formula & symmetry & case & functional & remark & result \\
\hline
ordered Sr$_{0.5}$Ca$_{0.5}$O & R$\bar{3}$m, #166 & (11$\bar{2}$0) biaxial strain, ε = -3% & rigid-ion Morse (force field) & - & energy relative to the unstrained cell 16.16 meV/atom; mean in-plane stress, positive in tension -5.928 GPa \\
Cd$_2$Zr$_3$O$_8$ & C2/m, #12 & ε_[001] = -1.6%, uniaxial & DFT-r2SCAN & - & energy relative to the unstrained cell 1.885 meV/atom; uniaxial stress, positive in tension -2.566 GPa \\
HfTiSi2S8 & I-4m2 & -2.25% uniaxial strain along [100], other dimensions held & DFT-PBEsol & - & energy relative to the unstrained cell 5.179 meV/atom; uniaxial stress, positive in tension -3.901 GPa \\
beta-lead(IV) oxide & - & (110) plane strained biaxially by +1.5%, remaining dimensions unchanged & SG4 & - & energy relative to the unstrained cell 6.592 meV/atom; mean in-plane stress, positive in tension 5.178 GPa \\
LaPdGe$_2$Si & I4mm, #107 & (100) biaxial strain, ε = -2% & MACE-MPA-0 (machine-learned potential) & - & energy relative to the unstrained cell 7.550 meV/atom; mean in-plane stress, positive in tension -3.109 GPa \\
hexagonal close-packed iridium & - & (11$\bar{2}$0) biaxial strain, ε = +2.4% & GFN1-xTB (tight binding) & doubtful & energy relative to the unstrained cell -3.699 meV/atom; mean in-plane stress, positive in tension 1.341 GPa \\
RuIn$_3$ & P4$_2$/mnm, #136 & (110) biaxial strain, ε = -1% & DFT-PBEsol & - & energy relative to the unstrained cell 2.510 meV/atom; mean in-plane stress, positive in tension -1.848 GPa \\
hcp Au & P63/mmc & -1% uniaxial strain along [11-20] & DFT-r2SCAN & doubtful: the k-mesh, or the interpolation on it, may be too coarse & energy relative to the unstrained cell 0.892 meV/atom; uniaxial stress, positive in tension -1.621 GPa \\
Mg$_4$ZnS$_3$Se$_2$ & R3m, #160 & (0001) biaxial strain, ε = -0.5% & optPBE-vdW & - & energy relative to the unstrained cell 0.448 meV/atom; mean in-plane stress, positive in tension -0.526 GPa \\
Ga2AlN3 & I-4m2 & -2.25% biaxial strain in the (110) plane & DFT-r2SCAN & - & energy relative to the unstrained cell 10.71 meV/atom; mean in-plane stress, positive in tension -6.904 GPa \\
GaPOS$_3$ & P1, #1 & ε_[001] = -2.4%, uniaxial & DFT-r2SCAN & - & energy relative to the unstrained cell 1.224 meV/atom; uniaxial stress, positive in tension -0.757 GPa \\
33R-SiC & R3m & -1% biaxial strain in the (11-20) plane & DFT-r2SCAN & - & energy relative to the unstrained cell 3.762 meV/atom; mean in-plane stress, positive in tension -5.913 GPa \\
stannite-type CuZn$_2$InS$_4$ & - & ε_[110] = +1.6%, uniaxial & PET-MAD-S 1.6 (machine-learned potential) & - & energy relative to the unstrained cell 1.201 meV/atom; uniaxial stress, positive in tension 1.181 GPa \\
β-tin & - & ε_[110] = -3%, uniaxial & GFN1-xTB (tight binding) & - & energy relative to the unstrained cell 4.765 meV/atom; uniaxial stress, positive in tension -1.968 GPa \\
HgTe & F-43m & -1.5% uniaxial strain along [110], other dimensions held & Stillinger-Weber (force field) & - & energy relative to the unstrained cell 1.523 meV/atom; uniaxial stress, positive in tension -0.973 GPa \\
anatase TiO2 & I41/amd & +4.5% shear strain between [100] and [001] & rigid-ion Morse (force field) & - & energy relative to the unstrained cell 5.388 meV/atom; shear stress 3.380 GPa \\
HfZrS3Te & Cm & +1.5% biaxial strain in the (100) plane & rVV10 & - & energy relative to the unstrained cell 4.157 meV/atom; mean in-plane stress, positive in tension 1.756 GPa \\
Zn3S2Se & R3m & +4.5% biaxial strain in the (0001) plane, other dimensions held & optPBE-vdW & - & energy relative to the unstrained cell 35.80 meV/atom; mean in-plane stress, positive in tension 5.491 GPa \\
Zr$_2$N$_2$O & I4/mmm, #139 & (001) biaxial strain, ε = -0.8% & SevenNet-l3i5 (machine-learned potential) & - & energy relative to the unstrained cell 1.126 meV/atom; mean in-plane stress, positive in tension -1.230 GPa \\
boron nitride & F$\bar{4}$3m, #216 & (111) biaxial strain, ε = +0.5% & BLYP+D3(BJ) & - & energy relative to the unstrained cell 0.994 meV/atom; mean in-plane stress, positive in tension 5.211 GPa \\
MgHgGe$_2$As$_4$ & I$\bar{4}$, #82 & ε_[001] = +2.4%, uniaxial & BEEF-vdW & - & energy relative to the unstrained cell 1.840 meV/atom; uniaxial stress, positive in tension 0.954 GPa \\
In$_2$Al$_2$N$_3$P & Cm, #8 & ε_[001] = +1.5%, uniaxial & AM05 & - & energy relative to the unstrained cell 1.619 meV/atom; uniaxial stress, positive in tension 2.319 GPa \\
HfZrGe2O8 & I-4m2 & +1.6% biaxial strain in the (100) plane, other dimensions held & DFT-PBEsol & - & energy relative to the unstrained cell 9.750 meV/atom; mean in-plane stress, positive in tension 8.042 GPa \\
InGaAlAs3 & P3m1 & -1.5% uniaxial strain along [0001] & PET-MAD-S 1.6+D3(BJ) (machine-learned potential) & - & energy relative to the unstrained cell 2.121 meV/atom; uniaxial stress, positive in tension -1.823 GPa \\
In3AlP3Sb & R3m & +1.12% shear strain between [0001] and [11-20] & DFT-r2SCAN & - & energy relative to the unstrained cell 0.294 meV/atom; shear stress 0.316 GPa \\
KSrCO3F & P-6m2 & -3% biaxial strain in the (0001) plane & DFT-r2SCAN & - & energy relative to the unstrained cell 14.08 meV/atom; mean in-plane stress, positive in tension -4.643 GPa \\
epsilon-FeSi-type nickel monosilicide & - & ε_[001] = +1.2%, uniaxial & PET-MAD-S 1.6 (machine-learned potential) & - & energy relative to the unstrained cell -0.038 meV/atom; uniaxial stress, positive in tension -0.065 GPa \\
zinc-blende indium(III) phosphide & - & strained +3.6% in shear between [110] and [001] & DFT (LDA) & - & energy relative to the unstrained cell 4.552 meV/atom; shear stress 1.625 GPa \\
TiSnO$_4$ & I$\bar{4}$m2, #119 & (001) biaxial strain, ε = +4.5% & DFT-PBEsol & - & energy relative to the unstrained cell 34.73 meV/atom; mean in-plane stress, positive in tension 9.608 GPa \\
Pb3Sn3S2Se4 & P-3m1 & +2.25% uniaxial strain along [1-100], other dimensions held & rev-vdW-DF2 & - & energy relative to the unstrained cell 3.693 meV/atom; uniaxial stress, positive in tension 1.817 GPa \\
D022 VPd$_3$ & - & (001) plane strained biaxially by +2%, remaining dimensions unchanged & MEAM (force field) & - & energy relative to the unstrained cell 15.00 meV/atom; mean in-plane stress, positive in tension 7.857 GPa \\
Ga$_4$PAs$_2$Sb & I$\bar{4}$, #82 & ε_[110] = -3%, uniaxial & SevenNet-0 (machine-learned potential) & - & energy relative to the unstrained cell 4.349 meV/atom; uniaxial stress, positive in tension -1.912 GPa \\